tetragonal MgGeO2 in No. 99 by rev-vdW-DF2 => minimum optical phonon frequency ω_min at the Γ point (imaginary modes negative) 63.53 cm⁻¹
trigonal Rb4GaVF12 in No. 164 by PBEsol => minimum optical phonon frequency ω_min at the Γ point (imaginary modes negative) 35.56 cm⁻¹
Mg3Sb2 in P-3m1, -1% biaxial strain in the (10-10) plane by PBEsol => minimum optical phonon frequency ω_min at the Γ point (imaginary modes negative) 75.67 cm⁻¹
trigonal WNiAl10 in No. 149 by PET-OMat-S (machine-learned potential) => minimum optical phonon frequency ω_min at the Γ point (imaginary modes negative) 74.19 cm⁻¹
cubic Y3TlP4 in No. 221 by PBEsol => minimum optical phonon frequency ω_min at the Γ point (imaginary modes negative) 22.98 cm⁻¹
monoclinic Li2ScTaSe4 in No. 10 by PET-OMAD-S (machine-learned potential) => minimum optical phonon frequency ω_min at the Γ point (imaginary modes negative) 75.40 cm⁻¹
Hg4Zn4S7Se in P3m1, -4.5% uniaxial strain along [0001], other dimensions held by PBE => minimum optical phonon frequency ω_min at the Γ point (imaginary modes negative) 12.76 cm⁻¹
La2CdSnO6 in P4/mmm by MACE-MPA-0 (machine-learned potential) => minimum optical phonon frequency ω_min at the Γ point (imaginary modes negative) -199.2 cm⁻¹